Crystal  Symmetry  Theory  Result
Na$_{2}$SbO(OH)$_{5}$  P$\bar{1}$  r²SCAN  antimony electric field gradient (V$_{zz}$) -11.1 ×10²¹ V/m²; quadrupole asymmetry parameter for antimony 0.25; Sb quadrupolar coupling constant C$_{Q}$ (absolute value) 146 MHz; maximum antimony nuclear quadrupole resonance (NQR) frequency 43.2 MHz
Zr$_{4}$Zn  I4/m  r²SCAN  R at λ = 450 nm 58 %; R at λ = 550 nm 62 %; R at λ = 633 nm 60 %; R at λ = 650 nm 60 %
La$_{2}$ICl$_{5}$  Pm  r²SCAN+rVV10  iodine electric field gradient (V$_{zz}$) 6.93 ×10²¹ V/m²; quadrupole asymmetry parameter for iodine 0.46; I quadrupolar coupling constant C$_{Q}$ (absolute value) 115 MHz; maximum iodine nuclear quadrupole resonance (NQR) frequency 33.3 MHz
ScMg2Pd3  Cmmm  r²SCAN  volume 16.5 Å³ per atom
PdF4  Cmce  r²SCAN+rVV10  unscreened Drude plasma frequency ħω_p 0.93 eV; lowest bare plasma energy over all polarisations 0.45 eV; energy of the lowest plasmon mode 4.03 eV; threshold photon energy ħω_ib for interband absorption 0.32 eV; width of the transparent window on the high-energy side of the plasmon 0.00 eV; solar energy absorption of an opaque layer 80 %
LaNiAl$_{4}$  Pmma  r²SCAN  mean Bader charge on lanthanum atoms 1.17 e; mean Bader charge on nickel atoms -3.73 e; mean Bader charge on aluminum atoms 0.64 e
Sr$_{5}$In$_{2}$Al$_{3}$Sn  P$\bar{6}$m2  r²SCAN  dip position in the reflection spectrum 400 nm; reflectivity at the dip 49 %
Na5AgO4  C2/m  r²SCAN shifted to the HSE06 gap  refractive index n at 34° from [100] (λ = 589 nm) 1.70; refractive index along the b axis at 589 nm 2.16; index of refraction at 589 nm for light polarized 53° from the c-axis 2.20
HfNb3Mn4  P4/mmm  r²SCAN  average Bader volume per Hf atom 13.2 Å^3; average Bader volume per Nb atom 14.6 Å^3; average Bader volume per Mn atom 14.7 Å^3
RhPd$_{5}$  Cmmm  r²SCAN  volume 14.8 Å³ per atom
Sc$_{3}$NiRu$_{2}$In$_{3}$  P$\bar{6}$2m  r²SCAN  electronic DOS at the Fermi energy 0.83 per eV per atom
CaAg11Zn  C2/m  r²SCAN  interband contribution to ε$_{2}$ at 3 eV 1.8; interband contribution to ε$_{2}$ at 5 eV 4.2